We ran r2SCAN with HSE06 band edges on interstitial P in hexagonal La2O3 in P-3m1 (in the growth that favours it most) and found that its formation energy with Fermi level in mid gap is 2.53 eV.
When the (001) surface of tetragonal Nb₄O₅ in P4₂/nmc (2 Nb termination above 5 O, from the bulk band edges) is calculated with DFT-r2SCAN, the ionization potential is 4.11 eV.
We ran r2SCAN+rVV10 on the (010) surface of monoclinic Cl₁₁CsHg₅ in C2/m (2 Cl termination above 2 Hg, from the bulk band edges) and found that its ionization potential is 7.56 eV.
When the (010) surface of wolframite-type O₄WZn (2 O termination above Zn, from the bulk band edges) is calculated with DFT-r2SCAN, the electron affinity is 4.08 eV.
We ran DFT-r2SCAN on a single tin impurity atom in tetragonal Al₈Cu₄Er in I4/mmm (remark: it replaces Al) and found that its heat of solution at saturation is 1.23 eV and its change of volume is 8.8 Å³ per solute atom.
We ran r2SCAN+U on the (10-12) surface of hexagonal Ba₂CrNbO₆ in P6₃/mmc (a half-occupied layer of O termination above Nb) and found that its moment within spheres of topmost atoms (Cr) is 2.12 μB.
When the (10-2) surface of monoclinic OS₂Sm₂ in P2₁/c (S termination above Sm) is calculated with DFT-r2SCAN, the outer atoms move out from slab middle (S) is -0.13 Å.
We ran r2SCAN+rVV10 on the (001) surface of triclinic GeTe₃V in P-1 (3 Te termination above Ge) and found that its outer atoms move out from slab middle (Te) is 0.04 Å.
When Si on Al's site in CuCdAlTe3 in Cm is calculated with r2SCAN+rVV10 with HSE06 band edges (remark: further charges may be stable), the zero phonon line (hole capture at charge -1) is 0.93 eV, the relaxation energy (hole capture at charge -1) is 0.49 eV, the emission peak if radiative (hole capture at charge -1) is 0.44 eV and the emission width at 300 K (hole capture at charge -1) is 0.38 eV.
When the (110) surface of orthorhombic CoGe₂ in Cmce (Ge termination above Co) is calculated with DFT-r2SCAN, the outer atoms move out from slab middle (Ge) is -0.03 Å.
We ran DFT-r2SCAN on the (100) surface of orthorhombic Cu₂Se₂SiTe₂Zn in Fmm2 (a half-occupied layer of Cu termination above Se) and found that its outer atoms move out from slab middle (Cu) is -0.51 Å.
We ran DFT-r2SCAN on the (110) surface of tetragonal Al₈DyFe₄ in I4/mmm (2 Al termination above 2 Al and 2 Fe) and found that its work function is 4.05 eV.
When a Te-for-Sb substitution in half-Heusler NbRuSb is calculated with r2SCAN with HSE06 band edges (remark: further charges may be stable), the transition level above valence band (+1/0) is 1.01 eV and the transition level below conduction band (+1/0) is 0.00 eV.
We ran DFT-HSE06 on the (100) surface of dittmarite-type NH₄CoPO₄·H₂O (O termination above 2 H, from the bulk band edges) and found that its ionization potential is 6.70 eV.
When antisite Se on the S sublattice in orthorhombic ordered BaSe₀.₈S₀.₂ in Immm is calculated with DD-RSH-CAM (remark: further charges may be stable), the transition level above valence band (+2/0) is 0.07 eV and the transition level below conduction band (+2/0) is 3.41 eV.
When Li on Zn's site in Sr2ZnS3 in Pnma is calculated with r2SCAN with HSE06 band edges, the transition level above valence band (0/-1) is 0.55 eV and the transition level below conduction band (0/-1) is 2.82 eV.
We ran DFT-r2SCAN on the N–vacancy complex (N_B–V_B) in hexagonal BN (remark: N_B–v_B(+2) may not be converged) and found that its transition level above valence band (+2/+1) is 0.77 eV.
We ran DFT-r2SCAN on the (100) surface of merwinite (Ca₃MgO₈Si₂) (O (out of CaO₂) termination above CaO (out of CaO₂) and Si, from the bulk band edges) and found that its ionization potential is 7.60 eV.
When the (100) surface of Ba2Si in Pnma (ending in Ba over Ba and 2 Si, from the bulk band edges) is calculated with DFT-r2SCAN (remark: The ionisation energy lies outside the usual range, so it may be wrong), the electron affinity is 1.60 eV.
We ran r2SCAN+rVV10 with HSE06 band edges on a native Ni interstitial in CdI2-type NiO₂ (atomic chemical potentials pinned by the products of host decomposition) and found that its formation energy with Fermi level at valence band top (charge +4) is -3.34 eV, its formation energy with Fermi level at valence band top (charge +3) is -2.76 eV and its formation energy with Fermi level at valence band top (charge +2) is -2.55 eV.
When the (010) surface of Mg2PdO4 in Cmmm (ending in half a plane of PdO2 over O) is calculated with DFT-r2SCAN, the surface energy is 1.28 J/m².
We ran r2SCAN with HSE06 band edges on a F-for-O substitution in trigonal ordered AgIn₀.₅Al₀.₅O₂ in P-3m1 (Wyckoff position 2d (1/3, 2/3, 0.09)) and found that its transition level above valence band (+1/0) is 1.99 eV and its transition level below conduction band (+1/0) is 0.06 eV.
We ran r2SCAN+rVV10 on the (001) surface of orthorhombic ordered SnTe₀.₇₅Se₀.₂₅ in Cmmm (a half-occupied layer of Sn₂Te₂ termination above Sn₂TeSe) and found that its tensile surface stress averaged over directions is 0.2 N/m.
When the (210) surface of Sc2MnRh5B2 in P4/mbm (ending in Rh2B2 over Rh) is calculated with DFT-r2SCAN, the work function is 4.71 eV.